Calculated properties

rhombohedral Zr3O (R-3c), substitutional selenium on the oxygen site, 1 in 8 by r²SCAN -> unit-cell edge length a 5.705 Å, lattice constant c 15.88 Å, average bond length at the dopant site (6 nearest neighbors) 2.537 Å, relative variation of the volume per atom 3.613 %
trigonal Mo2CrRuN4 (P3m1) by r²SCAN -> unit-cell edge length a 2.806 Å, lattice constant c 11.10 Å, D_calc 8.799 g/cm³, mean distance to the closest neighbouring atom 2.087 Å, shortest interatomic distance 2.040 Å
Ta3Nb4CN6 (I4mm), Sb substituting for Nb (site 3 of 4), 12.5% Sb by r²SCAN -> unit-cell edge length a 3.096 Å, lattice constant c 32.36 Å, average bond length at the dopant site (6 nearest neighbors) 2.385 Å, relative variation of the volume per atom 2.568 %
monoclinic TiRu2IrCo4 (C2/m) by r²SCAN -> unit-cell edge length a 8.868 Å, unit-cell parameter b 5.157 Å, lattice constant c 5.130 Å
Z-phase NbCrN, substitutional vanadium on the niobium site, 25% V by r²SCAN -> unit-cell edge length a 2.975 Å, lattice constant c 7.293 Å, average bond length at the dopant site (5 nearest neighbors) 2.155 Å, relative variation of the volume per atom -3.064 %
tetragonal AgCuCdSiTe4 (I-4), substitutional gallium on the cadmium site, 1 in 5 by r²SCAN -> unit-cell edge length a 6.270 Å, lattice constant c 12.06 Å, average bond length at the dopant site (4 nearest neighbors) 2.780 Å, relative variation of the volume per atom -0.118 %
C11b Cr2Al (I4/mmm), Be substituting for Al, 1 in 9 by r²SCAN -> unit-cell edge length a 2.926 Å, lattice constant c 8.537 Å, average bond length at the dopant site (14 nearest neighbors) 2.678 Å, relative variation of the volume per atom -1.339 %
orthorhombic Nb14RuPt (Cmmm) by r²SCAN -> unit-cell edge length a 6.554 Å, unit-cell parameter b 9.310 Å, lattice constant c 9.153 Å